First-principles data

* B₂NP (space group P6̄m2, No. 187), at a pressure of 3 GPa: r²SCAN+rVV10 m_h* (harmonic average over directions) 0.110 m_e
* Au2O3 (space group Fdd2), +0.8% uniaxial strain along [001]: AM05 m_h* (harmonic average over directions) 2.228 m_e, strain energy per atom 0.110 meV atom⁻¹, longitudinal stress in uniaxial tension (+) or compression (−) 0.347 GPa
* AlB3N3P (space group Pmm2): PBE+D3(BJ) (remark: doubtful) m_h* (harmonic average over directions) 0.461 m_e
* Cd₃STe₂ (space group Cm, No. 8), +1.2% isotropic strain within the (001) plane: PBE (remark: doubtful: the gap is so narrow that the bands may be inverted) m_h* (harmonic average over directions) 0.136 m_e
* CdPb₃S₄ (space group R3̄m, No. 166), +3% isotropic strain within the (0001) plane: LDA (remark: doubtful: the gap is so narrow that the bands may be inverted) m_h* (harmonic average over directions) 0.210 m_e
* cubic K₂SiF₆ (space group Fm3̄m, No. 225), +0.8% uniaxial deformation along [001]: BLYP (remark: doubtful) m_h* (harmonic average over directions) 5.284 m_e
* YGe₂TaO₆ (space group Fm3̄m, No. 225), constrained to the ScGe₂TaO₆ lattice: LDA m_h* (harmonic average over directions) 0.487 m_e
* InGaAl2O6 (space group R32), R32 order with 100% unlike pairs: mBJ (remark: doubtful) m_h* (harmonic average over directions) 2.748 m_e
* Ba3MgNb2O9 (space group P-3m1), -3.6% uniaxial strain along [0001]: r²SCAN+rVV10 m_h* (harmonic average over directions) 1.343 m_e
* MgGeO₂ (space group P4mm, No. 99): rev-vdW-DF2 (remark: doubtful) m_h* (harmonic average over directions) 1.669 m_e
* Mg2SnGeO6 (space group R3): PBE (remark: doubtful) m_h* (harmonic average over directions) 1.978 m_e
* SnMg₂Se₆S, freestanding sheet: vdW-DF (remark: doubtful) m_h* (harmonic average over directions) 3.734 m_e